First-principles data

Calculations on the second saddle point on the path by which F⁻ cleaves the In–N bond of the InN model compound In(NH₂)₂(NH₃)-NHIn(NH₂)₂(NH₃) in water (3 further explicit waters, etchant at 1 mol/L, a path on which the metal first binds the new group; at this point: In-N breaks) with ωB97M-V/SMD//B3LYP-D4 yield an In-N Wiberg bond order (bond to the leaving group) of 0.13, an IAO partial charge of the central In of 1.42 e and an IAO atomic charge on the departing N atom of -1.04 e.